Calculated properties

[HSE06 ΔSCF on r2SCAN+rVV10 geometries] pristine AlN(101̄0), surface Al atom (bonded to 3 N, and to N of the adsorbate; level with the adsorbate-free surface's top heavy atom) beside reacted SiH3(NMe2) (split into C2H8NSi (on Al and N) and H (on Al)), adsorbate coverage of 1.08 per nm² (remark: its lab check passed, but had no case like this; other products may be lower): Al 2p3/2 CLS relative to the substrate component = 0.27 eV
[PBEsol ΔSCF on r2SCAN+rVV10 geometries] hydroxylated α-Al₂O₃(0001) surface with 15.3 bridging OH groups per nm², Al atom (bonded to 4 Cl) of intact adsorbed Al2Cl6, adsorbate coverage of 0.73 per nm² (remark: its lab check passed, but had no case like this; partly dissociated, with a bond stretched by over 18%): Al 2p3/2 CLS relative to the substrate component = 1.25 eV